* CoYbEu₂C₄ (C2/m, monoclinic): r2SCAN meta-GGA electrons per atom (filled shells, Eu 5d) 1.5, band centre from the Fermi level (filled shells, Eu 5d) -3.40 eV, electrons per atom (filled shells, Eu 4f) 6.8, band centre from the Fermi level (filled shells, Eu 4f) -0.38 eV, electrons per atom (filled shells, Yb 5d) 1.7, band centre from the Fermi level (filled shells, Yb 5d) -3.30 eV
* Ca₂LaCBi (P4/mmm, tetragonal): r²SCAN+rVV10 electrons per atom (filled shells, La 5d) 2.2, electrons per atom (filled shells, La 4f) 0.2, band centre from the Fermi level (filled shells, La 4f) -1.38 eV, electrons per atom (filled shells, C 2p) 3.7, band centre from the Fermi level (filled shells, C 2p) -1.61 eV, electrons per atom (filled shells, Bi 6s) 1.7
* CuNbSc₂ (P4/mmm, tetragonal): r2SCAN meta-GGA electrons per atom (filled shells, Sc 3d) 1.9, band centre from the Fermi level (filled shells, Sc 3d) -1.55 eV, electrons per atom (filled shells, Nb 4d) 4.4, band centre from the Fermi level (filled shells, Nb 4d) -1.35 eV, electrons per atom (filled shells, Cu 3d) 9.7, band centre from the Fermi level (filled shells, Cu 3d) -3.37 eV
* TiK₃Cl₇ (Cm, monoclinic): r²SCAN+rVV10 electrons per atom (filled shells, K 3p) 6.0, band centre from the valence band top (filled shells, K 3p) -11.72 eV, electrons per atom (filled shells, Ti 3d) 2.4, electrons per atom (filled shells, Cl 3p) 5.5, band centre from the valence band top (filled shells, Cl 3p) -1.60 eV
* LiBaScCl6 (P-31c): r²SCAN+rVV10 electrons per atom (filled shells, Ba 5p) 6.0, band centre from the valence band top (filled shells, Ba 5p) -10.40 eV, electrons per atom (filled shells, Sc 3d) 1.5, electrons per atom (filled shells, Cl 3p) 5.6, band centre from the valence band top (filled shells, Cl 3p) -1.10 eV
* LaRbP₄O₁₂ (P2₁, monoclinic): r2SCAN meta-GGA electrons per atom (filled shells, P 3p) 1.1, band centre from the valence band top (filled shells, P 3p) -5.56 eV, electrons per atom (filled shells, O 2p) 5.0, band centre from the valence band top (filled shells, O 2p) -2.72 eV
* Mg5Au6Ga (Immm): r2SCAN meta-GGA electrons per atom (filled shells, Au 5d) 9.8, band centre from the Fermi level (filled shells, Au 5d) -5.16 eV, electrons per atom (filled shells, Ga 4s) 1.5, band centre from the Fermi level (filled shells, Ga 4s) -6.64 eV, electrons per atom (filled shells, Ga 4p) 2.9, band centre from the Fermi level (filled shells, Ga 4p) -4.06 eV
* Ti₃Ca₄O₁₀ (Pbca, orthorhombic): r2SCAN meta-GGA electrons per atom (filled shells, Ti 3d) 2.0, band centre from the valence band top (filled shells, Ti 3d) -2.98 eV, electrons per atom (filled shells, O 2p) 5.1, band centre from the valence band top (filled shells, O 2p) -1.88 eV
* InZnMg₆ (P4/mmm, tetragonal): r2SCAN meta-GGA electrons per atom (filled shells, Zn 3d) 10, band centre from the Fermi level (filled shells, Zn 3d) -7.39 eV, electrons per atom (filled shells, In 5s) 1.7, band centre from the Fermi level (filled shells, In 5s) -5.62 eV, electrons per atom (filled shells, In 5p) 3.6, band centre from the Fermi level (filled shells, In 5p) -2.53 eV
* La5PtSb2 (Pbam): r²SCAN+rVV10 electrons per atom (filled shells, Sb 5s) 1.5, band centre from the Fermi level (filled shells, Sb 5s) -9.40 eV, electrons per atom (filled shells, Sb 5p) 3.7, band centre from the Fermi level (filled shells, Sb 5p) -2.67 eV
* GaAg₂La (Amm2, orthorhombic): r2SCAN meta-GGA electrons per atom (filled shells, La 5d) 2.3, band centre from the Fermi level (filled shells, La 5d) -2.39 eV, electrons per atom (filled shells, La 4f) 0.2, band centre from the Fermi level (filled shells, La 4f) -1.85 eV, electrons per atom (filled shells, Ag 4d) 9.7, band centre from the Fermi level (filled shells, Ag 4d) -5.20 eV
* BaZnSi2 (Pnma): r2SCAN meta-GGA electrons per atom (filled shells, Ba 5p) 6.0, band centre from the Fermi level (filled shells, Ba 5p) -13.59 eV, electrons per atom (filled shells, Zn 3d) 10, band centre from the Fermi level (filled shells, Zn 3d) -7.78 eV, electrons per atom (filled shells, Si 3p) 3.5, band centre from the Fermi level (filled shells, Si 3p) -3.23 eV
* PaK₃Si₂O₈ (P3̄m1, trigonal): r2SCAN meta-GGA electrons per atom (filled shells, Si 3p) 0.9, band centre from the valence band top (filled shells, Si 3p) -3.82 eV, electrons per atom (filled shells, O 2p) 5.0, band centre from the valence band top (filled shells, O 2p) -2.49 eV
* La8Rh2C (C2/m): r2SCAN meta-GGA electrons per atom (filled shells, C 2p) 3.1, band centre from the Fermi level (filled shells, C 2p) -1.87 eV
* Ag₆HfY (Pmm2, orthorhombic): r2SCAN meta-GGA electrons per atom (filled shells, Y 4d) 2.3, band centre from the Fermi level (filled shells, Y 4d) -2.51 eV, electrons per atom (filled shells, Hf 5d) 3.1, band centre from the Fermi level (filled shells, Hf 5d) -2.25 eV, electrons per atom (filled shells, Ag 4d) 9.8, band centre from the Fermi level (filled shells, Ag 4d) -5.22 eV
* CuSbSe3 (Cmc21): r²SCAN+rVV10 electrons per atom (filled shells, Cu 3d) 9.6, band centre from the Fermi level (filled shells, Cu 3d) -2.60 eV, electrons per atom (filled shells, Sb 5s) 1.7, band centre from the Fermi level (filled shells, Sb 5s) -9.44 eV, electrons per atom (filled shells, Sb 5p) 2.5, electrons per atom (filled shells, Se 4p) 4.5